Simulation summary

Crystal; Space group; Functional; Result
In2SiTe; I-42d; r2SCAN+rVV10; "VBM-referenced center of mass of the occupied Te 5s partial DOS -11.38 eV; Te 5p electron count per atom (filled states) 4.3; VBM-referenced center of mass of the occupied Te 5p partial DOS -2.83 eV"
Na3Sr2YbSb2As; Amm2; r2SCAN+rVV10; "VBM-referenced center of mass of the occupied Sb 5p partial DOS -2.52 eV; As 4s electron count per atom (filled states) 1.7; VBM-referenced center of mass of the occupied As 4s partial DOS -10.70 eV; As 4p electron count per atom (filled states) 4.7; VBM-referenced center of mass of the occupied As 4p partial DOS -2.55 eV"
La2CuInS5; Pnma; DFT (r2SCAN); "VBM-referenced center of mass of the occupied In 5s partial DOS -6.42 eV; In 5p electron count per atom (filled states) 1.5; S 3p electron count per atom (filled states) 4.7; VBM-referenced center of mass of the occupied S 3p partial DOS -2.85 eV"
CdGaCl4; P-1; r2SCAN+rVV10; VBM-referenced center of mass of the occupied Cl 3p partial DOS -3.02 eV
Rb2MgNp2S6; C2/m; r2SCAN+rVV10; VBM-referenced center of mass of the occupied S 3p partial DOS -1.93 eV
CsTlSnCl4; I4mm; r2SCAN+rVV10; "VBM-referenced center of mass of the occupied Sn 5s partial DOS -5.51 eV; Sn 5p electron count per atom (filled states) 1.4; Cl 3p electron count per atom (filled states) 5.5; VBM-referenced center of mass of the occupied Cl 3p partial DOS -3.60 eV"
Ce2AtBr5; Pm; r2SCAN+U; VBM-referenced center of mass of the occupied Br 4p partial DOS -2.46 eV
KNaThCl6; P-31c; r2SCAN+rVV10; VBM-referenced center of mass of the occupied Cl 3p partial DOS -0.80 eV
Sr5Ga2As6; Pbam; r2SCAN+rVV10; VBM-referenced center of mass of the occupied As 4p partial DOS -2.19 eV
NaHg2InS4; I-42m; r2SCAN+rVV10; VBM-referenced center of mass of the occupied S 3p partial DOS -2.03 eV
LiTl2AgSe2; Ibam; r2SCAN+rVV10; VBM-referenced center of mass of the occupied Se 4p partial DOS -2.08 eV
GeAsSe; C2/m; r2SCAN+rVV10; "VBM-referenced center of mass of the occupied As 4p partial DOS -3.18 eV; Se 4p electron count per atom (filled states) 4.4; VBM-referenced center of mass of the occupied Se 4p partial DOS -2.83 eV"
BaAu2GeTe2Se2; C2; r2SCAN+rVV10; VBM-referenced center of mass of the occupied Se 4p partial DOS -3.21 eV
CsNaSnBr6; P312; r2SCAN+rVV10; VBM-referenced center of mass of the occupied Br 4p partial DOS -0.97 eV
BaCu2HfS4; I222; DFT (r2SCAN); VBM-referenced center of mass of the occupied S 3p partial DOS -3.38 eV
As2Te2Se; R-3m; r2SCAN+rVV10; "VBM-referenced center of mass of the occupied Te 5p partial DOS -2.76 eV; Se 4p electron count per atom (filled states) 4.4; VBM-referenced center of mass of the occupied Se 4p partial DOS -2.91 eV"
GaV4Te4Se4; F-43m; DFT (r2SCAN); "VBM-referenced center of mass of the occupied Te 5s partial DOS -11.53 eV; Te 5p electron count per atom (filled states) 4.3; VBM-referenced center of mass of the occupied Te 5p partial DOS -3.02 eV; Se 4p electron count per atom (filled states) 4.4; VBM-referenced center of mass of the occupied Se 4p partial DOS -3.55 eV"
BaPb2S3; Immm; r2SCAN+rVV10; VBM-referenced center of mass of the occupied S 3p partial DOS -1.89 eV
LaCuCl4; I41/amd; r2SCAN+rVV10; VBM-referenced center of mass of the occupied Cl 3p partial DOS -3.97 eV
TlAgHg2Cl6; C2/c; r2SCAN+rVV10; "VBM-referenced center of mass of the occupied Hg 5d partial DOS -6.20 eV; Cl 3p electron count per atom (filled states) 5.5; VBM-referenced center of mass of the occupied Cl 3p partial DOS -2.57 eV"
Rb2USe2Br2; I4/mmm; r2SCAN+rVV10; "VBM-referenced center of mass of the occupied Se 4p partial DOS -2.15 eV; Br 4p electron count per atom (filled states) 5.5; VBM-referenced center of mass of the occupied Br 4p partial DOS -3.13 eV"
PtGeSe4; C2/m; r2SCAN+rVV10; VBM-referenced center of mass of the occupied Se 4p partial DOS -3.15 eV
La2IBr5; Pm; r2SCAN+rVV10; VBM-referenced center of mass of the occupied Br 4p partial DOS -1.89 eV
RbTlAgCl6; C2; r2SCAN+rVV10; "VBM-referenced center of mass of the occupied Ag 4d partial DOS -3.09 eV; Cl 3p electron count per atom (filled states) 5.5; VBM-referenced center of mass of the occupied Cl 3p partial DOS -1.91 eV"